ScCuOTe (P4/nmm) by LDA (remark: doubtful: it includes the strain energy of another functional's geometry) → ΔH_f -1.83 eV per atom
Ga₂AlN₂Sb (#156) by revTPSS → density of states N(E) averaged over approximately E_F ± 0.4 eV 0.185 states/eV per atom
In3Al2As4Sb (Imm2) by PET-OMat-S (machine-learned potential) (remark: without LO-TO splitting) → ω_max(Γ) 334 cm⁻¹
Mg2Zn2Se3S (Pc) by PET-OMat-S+D3(BJ) (machine-learned potential) → mean atomic volume 23.4 Å³/atom
LuHOSe (#11) by MACE-MPA-0 (machine-learned potential) → compression modulus 59 GPa
KTlLi4Nb2S8 (Pm) by PET-MAD-S 1.6 (machine-learned potential) (remark: without LO-TO splitting) → ω_max(Γ) 488 cm⁻¹
CdHgBi2As2 (Pm) by HSE06 → mean atomic volume 27.5 Å³/atom
MgGa₂As₂O₇ (#155) by PBEsol → theoretical band gap 3.71 eV
Nb₃WMo₄ (#123) by WC → mean atomic volume 16.3 Å³/atom
W₂CuNi (#123) by PBEsol → wavenumber of the lowest-lying optical phonon at the Brillouin zone centre (negative if imaginary) 126.1 cm⁻¹, phonon-limited in-plane resistivity ρ_ab at 300 K 17.42 uOhm cm, phonon-limited resistivity along the c axis at 300 K 28.00 uOhm cm, e-ph coupling constant 0.867, mean free path of electrons at 300 K 4.918 nm
MnSnS₄ (#10), [010]–[001] shear strain: +3% by r2SCAN → net spin moment 0.50 μ_B/atom
tetragonal zircon BiVO₄ by HSE06 → ΔH_f -2.02 eV per atom
Ti₃TaZn₂ (#164) by WC → density of states N(E) averaged over approximately E_F ± 0.2 eV 1.252 states/eV per atom
Sr₂PdSe (#166) by PBEsol (remark: doubtful) → average ε_∞ 11.66, lattice thermal conductivity (κ_xx + κ_yy + κ_zz)/3 at 300 K 2.914 W/(m K), phonon thermal conductivity κ_ph in the plane normal to c at 300 K 2.664 W/(m K), phonon thermal conductivity along the c-axis at 300 K 3.414 W/(m K), average κ_L at 300 K (isotopically pure) 2.960 W/(m K), static refractive index n(0) averaged over directions 3.414
Cu7Si (Fm-3m), -1% uniaxial strain along [110] by r2SCAN → density 8.560 g/cc, mean NN distance 2.509 Å, shortest bond length from Si to its first coordination sphere 2.509 Å, longest center-to-vertex distance in the Si coordination polyhedron 2.537 Å, mean lateral strain ε_lat 0.319 %
A15 V₃Pt (#223), ε_[110] = +1.5%, uniaxial by CHGNet 0.3.0 (machine-learned potential) (remark: without LO-TO splitting) → ω_max(Γ) 183 cm⁻¹